Crystal	Space group	Functional	Energy relative to the Pm-3m structure [meV/atom]
lead zirconium oxide	No. 99	PBE	-38.23